DFT results

## orthorhombic Ag₂BiK₃NaSb in Imm2
DFT (PBEsol) results
ΔHf: -0.3 eV atom⁻¹